Computed values

Formula  Space group  System  Functional  γ_surf [J/m^2]
PrAgAl2  R-3m  (11-26) surface  DFT-r2SCAN  1.2